Simulation summary

1. Ti4PdPt3Sn3Si (R3m): PBE0 (remark: doubtful: it includes the strain energy of another functional's geometry) ΔE_mix vs. P4̄3m Ti₄PdPt₃Sn₄ and P4̄3m Ti₄PdPt₃Si₄ 17.17 meV atom⁻¹